Rb6ICl5 (space group P-62m, No. 189) | r²SCAN+rVV10 | computed energy gap 4.82 eV
lead aluminum tin oxide (PbAl2SnO6) (space group Amm2, No. 38) | hybrid DFT (HSE06) | computed energy gap 2.70 eV
Hf2Au2InGa intermetallic (space group P-4m2, No. 115) | hybrid DFT (HSE06) | computed energy gap 0.68 eV
MgRh5 intermetallic (space group P-62m, No. 189), +1% equibiaxial strain in (0001) | HSE03 | computed energy gap 0.00 eV
zirconium titanium telluride (ZrTiTe4) (space group P2/m, No. 10), +5.4% [010]/[100] shear strain | HSEsol | computed energy gap 0.00 eV
platinum(II) sulfate (PtSO4) (space group I-4, No. 82) | DFT (r2SCAN) | computed energy gap 1.93 eV
NiIr3Co4 (space group C222) | DFT-PBEsol (remark: doubtful: it relaxed to a cell whose proportions differ from the given one's by over 8%) | computed energy gap 0.00 eV
indium monoarsenide (InAs) (space group P4/nmm, No. 129) | rev-vdW-DF2 | computed energy gap 0.00 eV [lab value: InAs (cubic, F-43m): band gap 0.36 eV (300 K)]
MgCdSSe (space group Pm, No. 6) | DD-r²SCANH | computed energy gap 3.31 eV
In2HgSe2Te2 (space group C2, No. 5) | hybrid DFT (HSE06) | computed energy gap 1.21 eV
Cd4Zn2SeTe5 (space group P3m1, No. 156), -3% equibiaxial strain in (0001) | GLLB-SC | computed energy gap 0.98 eV
MgCN2 (space group R-3m), +2.25% shear strain between [11-20] and [1-100] | QSGW | computed energy gap 7.11 eV